First-principles data

Compound & Symmetry & Case & Method & Cell volume per atom [Å3/atom] \\
\hline
ScIn3O6 & R3 & -1.5% biaxial strain in the (0001) plane & PET-OMat-S (machine-learned potential) & 12.8 \\